DFT results

formula; system; method; remark; nuclear quadrupole interaction constant C_Q(¹¹⁵In) [MHz]
a-InGaZnO₄ model prepared by cooling at 270 K/ps; In atom (bonded to 6 O at 2.13 to 2.42 Å), defect-free quenched configuration #4; HSE06 on r2SCAN geometries; "such values missed their lab check, which had only other elements; a learned potential made the glass"; -183